Formula & Symmetry & Method & Result \\
\hline
MgNi$_4$Sn$_6$ & I-42m & r2SCAN meta-GGA & incompressibility 92 GPa \\
BaMgGe & P6$_3$/mmc & r2SCAN meta-GGA & Mg quadrupolar coupling constant C$_Q$ (absolute value) 17.2 MHz; Mg NQR frequency ν$_{NQR}$ (highest line) 5.17 MHz; electric field gradient V$_{zz}$ at Ge 0.43 ×10²¹ V/m²; Ge quadrupolar asymmetry parameter η$_Q$ 0.00; Ge quadrupolar coupling constant C$_Q$ (absolute value) 2.06 MHz; Ge NQR frequency ν$_{NQR}$ (highest line) 0.343 MHz \\